With DFT-r2SCAN, we obtain for ScGaO3 in Pm-3m an isotropic Poisson ratio (VRH) of 0.415.
Calculations on tetragonal Ni₂Cu₃Al₅ in P4/mmm, no. 123 (+3% shear strain between [001] and [100]) with DFT-PBE yield a mean NN distance of 2.512 Å, a shortest Al–neighbor distance in the first coordination shell of 2.480 Å and a longest Al bond length in the first coordination shell of 3.080 Å.
Calculations on In3P2As in Pmm2 with PET-OMat-S+D3(BJ) (machine-learned potential) yield a volume of 26.5 Å^3/atom.
Calculations on LaAgPb5 in P4/mmm (+1.5% biaxial strain in the (001) plane, other dimensions held) with DFT-r2SCAN yield a D(E) averaged from about 0.2 eV below to about 0.2 eV above EF of 0.428 states/eV per atom.